Computed values

## a-SiO₂ (4.1 OH/nm²), etch step (*O)3SiF + H2S(g) → (*O)2SiF(SH) + *OH (H2S breaking the Si-O back bond), site: Si, initial bonds: F 1.58 Å, O 1.60 Å, O 1.61 Å, O 1.63 Å, bond broken: 1.63 Å, cell area: 1.45 nm²
r2SCAN+rVV10 results
remark: one patch of a glass that a learned potential made; one site of one small amorphous model; the reference surface relaxed to a lower form; the surface is metastable, as it has a lower form
Si-S distance at the transition state (a bond that the reaction forms): 2.36 Å
O-H distance at the transition state (a bond that the reaction forms): 1.14 Å
scissile S–H bond length in the transition structure: 1.72 Å
scissile Si–O bond length in the transition structure: 1.84 Å
ν_imag(TS) (lower bound): 630 cm-1